Relaxed structures from a DFT study of a Si vacancy near the interface of SiO2 on 4H-SiC(1-100)

They can include metastable forms and reference structures, such as a clean host or a free molecule. Learned potentials proposed many of the starting structures, and made any amorphous part.

A periodic cell (C80H4O69Si111, charge +4), relaxed in r2SCAN:
264
Lattice="12.3112 0 0 0 10.0772 0 -0.1149 0.7693 25.09" pbc="T T T"
Si 7.651 5.139 0.133
Si 4.563 5.281 0.12
C 7.849 7.051 0.121
C 4.666 7.199 0.124
H 3.088 10.05 0.143
C 1.525 7.198 0.216
Si 10.778 5.116 0.294
Si 1.523 5.308 0.277
C 10.758 7.016 0.287
C 6.114 4.593 1.031
Si 0.027 2.67 1.13
Si 6.135 2.705 1.112
Si 3.069 2.803 1.081
C 0.028 4.561 1.147
C 9.189 4.553 1.106
Si 3.101 7.787 1.109
Si 6.184 7.808 1.069
C 6.219 9.674 1.134
Si 9.221 2.705 1.206
C 3.082 4.696 1.158
Si 0.02 7.805 1.165
Si 9.246 7.826 1.214
C 3.093 9.652 1.168
C 9.238 9.682 1.152
C 12.274 9.667 1.163
Si 1.547 0.223 2.011
Si 4.634 0.231 2
C 1.575 2.113 2.007
C 4.594 2.125 1.988
Si 7.702 0.22 2.073
Si 10.772 0.219 2.075
C 7.673 2.107 2.058
C 10.785 2.106 2.055
Si 6.155 5.237 2.85
C 6.201 7.139 2.844
Si 0.016 5.224 2.917
Si 9.222 5.23 2.887
Si 3.099 5.274 2.915
C 0.011 7.127 2.913
C 9.25 7.133 2.921
C 3.11 7.163 2.894
Si 1.566 2.732 3.789
Si 4.618 2.738 3.78
Si 7.694 2.734 3.816
Si 10.787 2.73 3.815
C 1.565 4.622 3.808
C 4.638 4.629 3.794
C 7.69 4.624 3.787
C 10.77 4.619 3.793
Si 1.57 7.777 3.788
Si 4.649 7.784 3.77
Si 7.705 7.77 3.805
Si 10.796 7.766 3.817
C 10.781 9.649 3.834
C 1.553 9.662 3.796
C 4.646 9.669 3.786
C 7.714 9.652 3.833
Si 0.023 0.215 4.69
Si 3.098 0.217 4.681
Si 6.165 0.224 4.692
Si 9.249 0.215 4.713
C 0.022 2.107 4.686
C 3.096 2.111 4.692
C 6.159 2.116 4.694
C 9.244 2.109 4.711
Si 1.572 5.25 5.575
Si 10.788 5.248 5.569
Si 4.646 5.257 5.572
Si 7.706 5.252 5.571
C 1.577 7.146 5.567
C 7.721 7.147 5.586
C 10.796 7.142 5.591
C 4.658 7.155 5.565
C 0.022 4.615 6.445
Si 0.043 7.771 6.44
Si 0.027 2.727 6.454
Si 3.101 2.737 6.465
Si 6.168 2.747 6.464
Si 9.254 2.736 6.481
C 3.113 4.628 6.483
C 6.177 4.634 6.481
C 9.251 4.626 6.471
Si 3.115 7.776 6.458
Si 6.185 7.786 6.457
Si 9.261 7.777 6.461
C 0.027 9.655 6.47
C 3.104 9.663 6.47
C 6.175 9.671 6.473
C 9.252 9.662 6.495
Si 7.704 0.246 7.342
C 1.553 2.105 7.348
Si 10.808 10.286 7.349
Si 4.637 0.228 7.357
C 4.645 2.121 7.357
C 7.709 2.135 7.378
C 10.804 2.101 7.374
Si 1.563 10.292 7.353
Si 0.043 5.237 8.206
Si 9.26 5.242 8.245
C 0.052 7.136 8.214
Si 3.122 5.252 8.269
Si 6.179 5.259 8.259
C 9.273 7.144 8.286
C 3.126 7.15 8.253
C 6.201 7.156 8.264
Si 1.551 2.719 9.115
Si 10.819 2.719 9.149
Si 4.649 2.751 9.12
C 1.554 4.611 9.121
C 10.82 4.624 9.11
Si 1.581 7.771 9.118
Si 4.662 7.788 9.134
Si 7.727 7.837 9.064
Si 10.847 7.752 9.053
C 1.556 9.652 9.142
C 4.65 9.669 9.143
C 7.701 9.69 9.128
Si 7.711 2.757 9.162
C 4.67 4.64 9.198
C 7.723 4.673 9.165
C 10.81 9.62 9.159
C 3.103 2.089 9.945
Si 9.256 10.303 9.93
C 9.264 2.084 10.026
Si 0.031 10.284 10.047
Si 3.099 10.274 10.019
Si 6.16 10.347 10.036
C 0.038 2.097 10.084
C 6.172 2.148 10.055
O 11.036 7.034 10.682
Si 1.542 5.234 10.888
Si 10.821 5.173 10.891
C 1.557 7.134 10.906
C 4.691 7.166 10.915
Si 7.787 5.247 10.975
Si 4.695 5.268 11.019
C 7.815 7.346 11.064
C 8.654 8.29 11.501
Si 3.065 2.741 11.653
C 9.313 4.607 11.667
Si 0.015 7.732 11.728
Si 6.122 2.766 11.847
Si 9.286 2.752 11.802
C -0.01 4.625 11.85
C 3.063 4.633 11.763
Si 3.121 7.743 11.783
C 9.182 9.495 11.759
C -0.034 9.571 11.822
C 3.093 9.611 11.807
C 6.14 9.776 11.835
Si 0.016 2.721 11.901
Si 6.035 7.93 11.92
C 6.296 4.668 11.958
C 1.626 2.037 12.668
C 10.759 2.006 12.686
C 4.529 2.186 12.675
Si 1.566 10.195 12.709
Si 4.566 10.378 12.72
C 7.717 2.216 12.75
Si 10.807 10.21 12.791
Si 7.623 10.286 12.851
O 11.913 7.039 13.126
O 3.237 6.984 13.228
Si 2.889 5.405 13.47
Si 12.237 5.473 13.546
O 5.994 7.523 13.499
H 10.691 2.36 13.727
Si 7.135 4.755 13.736
O 7.84 3.2 13.835
O 2.079 2.482 13.989
O 8.008 6.177 13.982
O 7.854 9.172 14.029
O 1.418 5.388 14.116
H 4.616 9.897 14.116
Si 3.704 2.838 14.228
O 1.64 9.598 14.202
O 10.737 9.732 14.321
O 3.785 4.462 14.408
Si 7.341 7.634 14.462
O 11.243 4.992 14.708
O 6.17 4.678 14.993
O 4.24 2.148 15.555
Si 1.633 8.897 15.68
O 2.653 7.631 15.782
O 0.089 8.432 15.915
Si 11.036 9.315 15.897
O 7.328 7.76 16.054
Si 11.205 4.597 16.301
O 10.889 3.008 16.385
O 4.948 6.326 16.534
O 9.747 8.556 16.467
Si 5.913 5.019 16.554
O 2.12 10.017 16.747
O 11.324 0.524 16.803
Si 3.844 7.434 16.895
Si 4.067 2.787 17.05
O 0.322 4.859 17.043
O 10.012 5.396 17.013
O 2.801 3.787 17.054
O 4.457 8.949 17.125
O 7.361 5.19 17.175
O 5.317 3.745 17.348
Si 8.345 8.282 17.254
Si 11.556 1.966 17.44
O 0.798 2.354 17.662
Si 1.38 3.867 17.798
Si 3.406 10.058 17.759
O 3.968 1.479 17.984
Si 8.711 5.463 17.978
O 7.691 9.607 17.952
O 3.128 7.009 18.284
O 8.574 7.068 18.334
O 10.924 2.132 18.91
O 8.817 4.31 19.123
O 2.999 9.498 19.221
O 1.647 4.312 19.326
Si 7.982 10.168 19.48
Si 3.248 7.939 19.61
O 9.558 9.726 19.557
O 7.852 1.736 19.767
O 4.762 7.769 20.15
Si 8.514 3.193 20.294
O 11.672 8.108 20.342
Si 11.226 2.136 20.509
O 7.001 9.272 20.462
O 2.068 7.497 20.594
Si 10.658 9.345 20.673
Si 1.132 4.306 20.858
O 0.147 3.035 21.022
Si 6.084 8.034 21.028
O 11.509 10.686 20.987
O 9.852 2.751 21.102
O 0.305 5.689 21.121
Si 0.558 7.288 21.11
O 6.907 6.637 21.198
O 7.736 4.127 21.417
O 2.405 4.132 21.899
O 9.665 8.979 21.905
Si 7.764 5.597 22.102
O 9.214 6.391 22.309
O 5.539 8.316 22.527
O 0.545 7.904 22.611
Si 9.358 7.859 22.964
O 2.962 8.937 23.086
Si 2.758 4.508 23.428
Si 1.428 8.802 23.602
Si 4.506 8.934 23.569
O 4.115 5.423 23.711
O 7.309 5.454 23.675
O 0.816 10.324 23.665
O 4.992 10.498 23.715
O 7.682 0.901 23.831
O 10.535 0.882 23.861
O 1.49 5.439 23.877
O 8.035 8.261 23.908
H 10.723 5.477 23.972
O 10.571 8.158 24.045
Si 6.203 1.132 24.51
Si 12.027 1.068 24.519
Si 9.108 1.231 24.55
O 2.888 3.277 24.535
O -0.059 2.683 24.743
O 5.999 2.738 24.728
O 9.112 2.846 24.793

A periodic cell (C80H4O69Si111, net moment 2 μB), relaxed in r2SCAN:
264
Lattice="12.3112 0 0 0 10.0772 0 -0.1149 0.7693 25.09" pbc="T T T"
Si 4.559 5.286 0.145
C 4.638 7.202 0.137
Si 7.651 5.177 0.174
C 7.785 7.082 0.196
C 1.525 7.199 0.23
H 3.077 10.047 0.157
Si 10.783 5.16 0.333
Si 1.514 5.309 0.299
C 10.768 7.051 0.354
C 6.105 4.588 1.039
Si 6.194 7.784 1.044
Si 0.02 2.668 1.147
Si 6.131 2.705 1.125
Si 3.063 2.798 1.102
C 9.186 4.557 1.113
Si 3.094 7.778 1.113
C 6.202 9.668 1.147
Si 9.219 2.713 1.214
C 0.023 4.553 1.16
C 3.072 4.69 1.164
Si 0.001 7.778 1.163
Si 9.244 7.774 1.185
C 3.082 9.647 1.181
C 9.227 9.669 1.165
C 12.27 9.657 1.178
Si 1.538 0.212 2.023
Si 4.63 0.221 2.009
C 1.567 2.104 2.015
C 4.587 2.119 1.993
Si 7.7 0.206 2.077
Si 10.758 0.203 2.082
C 7.668 2.103 2.059
C 10.778 2.098 2.061
C 6.189 7.134 2.845
Si 0.012 5.219 2.932
Si 6.149 5.234 2.862
Si 9.218 5.23 2.902
Si 3.093 5.268 2.926
C 0.012 7.121 2.925
C 9.244 7.126 2.937
C 3.101 7.156 2.898
Si 1.56 2.725 3.8
Si 4.614 2.731 3.789
Si 7.689 2.726 3.821
Si 10.78 2.721 3.823
C 1.56 4.614 3.816
C 4.629 4.621 3.796
C 7.683 4.614 3.792
C 10.767 4.609 3.801
Si 1.561 7.766 3.796
Si 4.647 7.772 3.77
Si 7.704 7.755 3.804
Si 10.785 7.75 3.82
C 7.706 9.643 3.837
C 10.774 9.639 3.841
C 1.545 9.654 3.804
C 4.638 9.661 3.792
Si 0.013 0.204 4.7
Si 3.093 0.206 4.687
Si 6.163 0.211 4.701
Si 9.241 0.201 4.723
C 0.015 2.099 4.69
C 3.09 2.102 4.694
C 6.152 2.106 4.692
C 9.238 2.099 4.711
Si 1.565 5.243 5.586
Si 7.701 5.246 5.58
Si 10.781 5.242 5.58
Si 4.642 5.25 5.577
C 1.571 7.139 5.572
C 4.65 7.147 5.56
C 7.714 7.139 5.588
C 10.789 7.135 5.596
Si 0.016 2.719 6.463
Si 3.098 2.728 6.471
Si 6.169 2.737 6.467
Si 9.247 2.727 6.489
C 0.018 4.608 6.45
C 3.107 4.618 6.483
C 6.169 4.623 6.474
C 9.247 4.617 6.472
Si 0.032 7.763 6.451
Si 3.111 7.765 6.46
Si 6.18 7.773 6.471
Si 9.252 7.766 6.487
C 0.019 9.648 6.475
C 3.099 9.654 6.47
C 6.172 9.662 6.475
C 9.247 9.653 6.498
C 1.548 2.096 7.346
Si 7.704 0.228 7.371
C 4.64 2.11 7.351
C 7.703 2.123 7.372
C 10.799 2.094 7.374
Si 1.557 10.281 7.357
Si 4.637 10.293 7.362
Si 10.794 10.274 7.372
Si 0.026 5.234 8.219
C 0.041 7.133 8.218
C 3.118 7.141 8.246
C 6.192 7.152 8.245
Si 3.12 5.244 8.273
Si 9.249 5.24 8.259
Si 6.185 5.258 8.26
C 9.262 7.14 8.293
Si 1.543 2.709 9.116
Si 4.656 2.743 9.119
C 1.549 4.602 9.117
C 10.816 4.624 9.119
Si 1.575 7.76 9.117
Si 4.665 7.771 9.131
Si 10.824 7.75 9.075
C 1.554 9.643 9.14
C 4.649 9.659 9.137
C 7.705 9.682 9.136
Si 10.797 2.72 9.157
Si 7.717 2.765 9.161
C 4.665 4.63 9.188
C 7.711 4.665 9.154
Si 7.708 7.805 9.16
C 10.799 9.617 9.165
C 3.101 2.076 9.932
C 6.17 2.142 10.042
C 9.256 2.098 10.017
Si 0.018 10.271 10.047
Si 3.104 10.258 10.014
Si 6.176 10.334 10.035
Si 9.244 10.297 10.019
C 0.033 2.089 10.076
O 11.089 7.007 10.67
Si 1.536 5.225 10.883
Si 10.772 5.152 10.921
C 1.565 7.125 10.904
C 4.681 7.157 10.904
Si 4.712 5.265 11.012
Si 7.811 5.319 10.969
C 7.751 7.316 11.009
Si 3.071 2.724 11.638
C 8.84 8.138 11.6
C 3.065 4.616 11.749
C 9.292 4.643 11.739
Si 0.015 7.726 11.713
Si 6.145 2.771 11.835
Si 9.279 2.801 11.793
C -0.011 4.613 11.842
Si 3.139 7.726 11.767
Si 6.127 7.886 11.839
C -0.029 9.563 11.821
C 3.1 9.596 11.803
C 9.176 9.575 11.771
C 6.157 9.761 11.815
Si 0.007 2.71 11.895
C 6.296 4.664 11.932
C 1.627 2.023 12.645
C 10.758 2.013 12.664
C 4.538 2.167 12.656
C 7.719 2.22 12.74
Si 1.562 10.185 12.677
Si 10.734 10.2 12.728
Si 4.603 10.349 12.691
Si 7.707 10.278 12.771
O 11.954 7.038 13.132
O 3.231 6.963 13.224
Si 2.894 5.381 13.445
Si 12.247 5.464 13.52
O 6.02 7.54 13.457
H 10.696 2.36 13.706
Si 7.18 4.779 13.676
O 7.766 3.189 13.861
O 2.085 2.461 13.978
O 8.032 6.205 14.004
O 1.425 5.356 14.112
O 7.836 9.236 14.057
H 4.619 9.889 14.096
Si 3.713 2.815 14.185
O 1.648 9.622 14.197
O 10.77 9.757 14.307
O 3.782 4.438 14.405
Si 7.364 7.68 14.403
O 11.273 5.018 14.728
O 6.181 4.752 14.942
O 4.224 2.138 15.54
Si 1.64 8.924 15.657
O 2.665 7.659 15.773
O 0.104 8.46 15.933
Si 11.045 9.345 15.856
O 7.342 7.783 16.027
Si 11.225 4.623 16.302
O 10.903 3.036 16.408
Si 5.937 5.043 16.491
O 4.961 6.344 16.548
O 9.77 8.59 16.479
O 2.137 10.035 16.742
O 11.337 0.543 16.798
Si 3.859 7.458 16.872
Si 4.084 2.804 17.012
O 10.039 5.417 17.039
O 2.816 3.803 17.07
O 0.336 4.874 17.074
O 4.477 8.971 17.119
O 7.374 5.19 17.159
Si 8.345 8.306 17.215
O 5.336 3.763 17.29
Si 11.568 1.977 17.439
O 0.811 2.365 17.677
Si 3.427 10.083 17.739
Si 1.397 3.876 17.808
O 3.992 1.505 17.971
Si 8.712 5.489 17.965
O 7.705 9.628 17.956
O 3.129 7.042 18.262
O 8.566 7.093 18.312
O 10.938 2.133 18.915
O 8.81 4.336 19.122
O 3.029 9.528 19.211
O 1.674 4.31 19.342
Si 7.983 10.181 19.487
Si 3.261 7.963 19.59
O 9.556 9.748 19.585
O 7.854 1.76 19.779
O 4.774 7.773 20.122
Si 8.512 3.231 20.305
O 11.668 8.131 20.363
Si 11.227 2.146 20.515
O 6.984 9.294 20.461
O 2.065 7.522 20.554
Si 10.639 9.355 20.72
Si 1.143 4.318 20.869
O 0.151 3.05 21.02
Si 6.077 8.046 21.04
O 11.5 10.702 21.007
O 9.859 2.782 21.095
O 0.319 5.706 21.102
Si 0.567 7.31 21.112
O 6.9 6.653 21.212
O 7.752 4.17 21.431
O 2.404 4.141 21.917
O 9.641 8.992 21.93
Si 7.782 5.644 22.142
O 9.219 6.437 22.323
O 5.478 8.323 22.507
O 0.59 7.903 22.603
Si 9.355 7.9 23.051
O 2.947 8.972 23.1
Si 2.751 4.515 23.459
Si 1.42 8.803 23.637
Si 4.488 8.935 23.599
O 4.109 5.425 23.722
O 7.314 5.478 23.702
O 0.794 10.322 23.67
O 4.997 10.496 23.72
O 7.676 0.913 23.844
O 10.524 0.889 23.874
O 1.479 5.44 23.889
O 7.982 8.252 23.889
H 10.724 5.512 24.012
O 10.633 8.141 24.026
Si 6.2 1.125 24.54
Si 12.012 1.058 24.55
O 2.88 3.274 24.544
Si 9.1 1.222 24.585
O 5.987 2.735 24.735
O -0.062 2.676 24.754
O 9.108 2.844 24.802

A periodic cell (C80H4O69Si111, charge -1, net moment 1 μB), relaxed in r2SCAN:
264
Lattice="12.3112 0 0 0 10.0772 0 -0.1149 0.7693 25.09" pbc="T T T"
C 4.622 7.209 0.142
Si 7.64 5.182 0.182
Si 4.545 5.293 0.155
C 7.774 7.088 0.2
C 1.509 7.204 0.233
H 3.056 10.052 0.16
Si 10.771 5.166 0.344
Si 1.499 5.314 0.308
C 10.757 7.058 0.361
C 6.092 4.595 1.041
Si 6.117 2.711 1.128
Si 3.049 2.804 1.113
C 9.174 4.563 1.119
Si 3.076 7.785 1.124
Si 6.18 7.791 1.05
C 6.188 9.675 1.148
Si 0.007 2.674 1.155
Si 9.207 2.719 1.22
C 0.011 4.56 1.167
C 3.057 4.698 1.17
Si 9.232 7.78 1.194
Si 12.299 7.784 1.176
C 3.066 9.654 1.184
C 9.215 9.676 1.169
C 12.257 9.663 1.183
Si 1.524 0.218 2.036
Si 4.614 0.227 2.013
C 1.553 2.111 2.022
C 4.573 2.125 1.994
Si 7.686 0.213 2.083
Si 10.746 0.21 2.091
C 7.654 2.11 2.058
C 10.766 2.105 2.064
C 6.172 7.141 2.845
Si -0.002 5.227 2.946
Si 6.135 5.242 2.87
Si 9.206 5.238 2.912
Si 3.074 5.276 2.938
C -0.003 7.128 2.934
C 9.232 7.135 2.941
C 3.077 7.164 2.907
Si 1.544 2.734 3.813
Si 4.599 2.738 3.794
Si 7.676 2.733 3.824
Si 10.768 2.73 3.832
C 1.545 4.624 3.828
C 4.613 4.628 3.797
C 7.67 4.621 3.792
C 10.754 4.618 3.808
Si 1.536 7.773 3.824
Si 4.627 7.779 3.775
Si 7.689 7.763 3.81
Si 10.773 7.759 3.839
C 10.762 9.648 3.845
C 1.529 9.662 3.811
C 4.62 9.668 3.789
C 7.692 9.651 3.835
Si -0.002 0.211 4.717
Si 3.077 0.212 4.696
Si 6.146 0.218 4.699
Si 9.228 0.208 4.73
C 0.002 2.11 4.698
C 3.076 2.109 4.697
C 6.137 2.113 4.687
C 9.224 2.106 4.708
Si 1.542 5.258 5.609
Si 4.624 5.259 5.583
Si 7.689 5.257 5.586
Si 10.77 5.256 5.595
C 7.696 7.149 5.582
C 10.773 7.146 5.606
C 1.535 7.152 5.602
C 4.624 7.155 5.555
Si 0.001 2.739 6.477
Si 3.083 2.736 6.479
Si 6.156 2.745 6.465
Si 9.237 2.739 6.489
C 0.001 4.629 6.475
C 3.092 4.625 6.489
C 6.154 4.63 6.469
C 9.235 4.625 6.472
Si -0.014 7.769 6.534
Si 3.085 7.77 6.475
Si 6.157 7.779 6.462
Si 9.239 7.77 6.501
C 0.003 9.659 6.484
C 3.083 9.661 6.472
C 6.153 9.669 6.462
C 9.235 9.662 6.495
C 4.629 2.115 7.347
Si 7.687 0.24 7.356
C 1.536 2.105 7.351
C 7.69 2.133 7.357
C 10.786 2.109 7.369
Si 1.54 10.286 7.368
Si 4.624 10.296 7.361
Si 10.785 10.285 7.381
C 6.152 7.157 8.221
Si -0.007 5.289 8.259
Si 3.103 5.253 8.284
Si 6.173 5.267 8.256
Si 9.238 5.253 8.265
C 3.088 7.147 8.256
C 9.199 7.136 8.266
C 12.253 7.174 8.309
Si 1.532 2.719 9.124
Si 4.649 2.745 9.116
Si 7.705 2.777 9.148
C 1.536 4.609 9.128
C 10.801 4.627 9.143
C 7.699 4.663 9.138
Si 1.52 7.755 9.131
Si 4.647 7.768 9.128
Si 7.674 7.814 9.134
C 1.546 9.647 9.146
C 4.638 9.658 9.132
C 7.682 9.704 9.104
Si 10.787 2.735 9.156
C 4.657 4.63 9.184
C 10.783 9.691 9.155
Si 10.522 7.84 9.388
C 3.098 2.073 9.929
C 6.164 2.141 10.03
C 9.239 2.13 9.997
Si 0.007 10.275 10.039
Si 3.099 10.251 10.012
Si 6.173 10.333 10.016
Si 9.23 10.339 9.991
C 0.03 2.096 10.083
O 11.221 6.871 10.78
Si 1.558 5.217 10.898
Si 7.837 5.325 10.94
C 1.621 7.113 10.923
C 4.727 7.145 10.902
Si 10.803 5.135 10.964
Si 4.738 5.256 11.009
C 7.801 7.312 10.954
C 9.089 8.184 11.001
Si 3.089 2.709 11.635
C 9.22 9.573 11.695
Si 6.171 2.756 11.822
Si 9.286 2.79 11.775
C 3.093 4.598 11.755
C 9.295 4.633 11.757
Si 0.088 7.689 11.757
Si 3.19 7.708 11.772
Si 6.204 7.868 11.81
C -0.005 9.537 11.811
C 3.127 9.58 11.803
C 6.183 9.743 11.792
Si 0.026 2.695 11.905
C 0.023 4.586 11.882
C 6.327 4.653 11.919
C 1.649 2 12.643
C 4.565 2.145 12.646
C 10.77 1.997 12.651
C 7.743 2.179 12.715
Si 1.584 10.166 12.665
Si 7.764 10.217 12.704
Si 10.746 10.179 12.683
Si 4.638 10.328 12.677
O 3.269 6.938 13.235
O 12.081 7.038 13.21
O 6.054 7.515 13.435
Si 2.941 5.354 13.451
Si 7.249 4.755 13.64
Si 0.002 5.445 13.551
H 10.691 2.332 13.695
O 7.774 3.141 13.854
O 2.115 2.434 13.979
O 8.089 6.192 13.995
O 7.909 9.168 13.991
H 4.658 9.869 14.085
Si 3.744 2.784 14.172
O 1.486 5.298 14.152
O 1.662 9.61 14.192
O 10.783 9.743 14.279
O 3.839 4.406 14.405
Si 7.394 7.649 14.377
O 11.313 5.022 14.751
O 6.25 4.755 14.921
O 4.237 2.103 15.536
Si 1.647 8.918 15.648
O 2.666 7.649 15.779
Si 11.052 9.347 15.827
O 0.111 8.466 15.941
O 7.353 7.783 16.008
Si 11.243 4.628 16.317
O 10.91 3.044 16.424
Si 5.96 5.034 16.458
O 4.967 6.327 16.523
O 9.778 8.6 16.471
O 2.154 10.03 16.734
O 11.338 0.549 16.775
Si 3.871 7.442 16.859
Si 4.103 2.788 16.995
O 10.053 5.423 17.05
O 2.831 3.782 17.076
O 0.35 4.868 17.104
O 4.492 8.954 17.112
O 7.375 5.193 17.174
Si 8.351 8.309 17.195
O 5.355 3.751 17.255
Si 11.574 1.971 17.436
O 0.817 2.353 17.686
Si 3.445 10.074 17.725
Si 1.414 3.861 17.816
O 7.71 9.627 17.95
O 4.017 1.492 17.967
Si 8.719 5.496 17.964
O 3.152 7.024 18.258
O 8.573 7.102 18.304
O 10.943 2.117 18.915
O 8.819 4.343 19.125
O 3.041 9.52 19.198
O 1.697 4.292 19.352
Si 7.983 10.181 19.48
Si 3.268 7.955 19.579
O 9.555 9.75 19.588
O 7.855 1.763 19.775
O 4.777 7.768 20.127
Si 8.514 3.235 20.303
O 11.667 8.13 20.359
Si 11.227 2.141 20.513
O 2.065 7.522 20.54
O 6.982 9.297 20.458
Si 10.637 9.352 20.721
Si 1.147 4.314 20.871
O 0.148 3.049 21.017
Si 6.075 8.051 21.047
O 11.5 10.698 21.012
O 9.86 2.781 21.091
O 0.324 5.706 21.092
Si 0.569 7.311 21.106
O 6.9 6.659 21.221
O 7.754 4.174 21.43
O 2.399 4.141 21.928
O 9.64 8.988 21.93
Si 7.782 5.646 22.149
O 9.219 6.438 22.326
O 5.468 8.333 22.51
O 0.592 7.906 22.595
Si 9.353 7.901 23.058
O 2.936 8.979 23.102
Si 2.739 4.522 23.472
Si 1.408 8.806 23.643
Si 4.476 8.941 23.606
O 4.096 5.433 23.729
O 7.311 5.481 23.706
O 0.777 10.324 23.671
O 4.987 10.502 23.719
O 7.665 0.919 23.848
O 10.512 0.895 23.877
O 1.465 5.447 23.893
O 7.978 8.253 23.889
H 10.714 5.521 24.021
O 10.631 8.145 24.03
Si 6.188 1.131 24.546
Si 11.999 1.062 24.558
Si 9.088 1.228 24.593
O 2.866 3.28 24.551
O 5.973 2.742 24.735
O -0.074 2.681 24.758
O 9.098 2.85 24.805
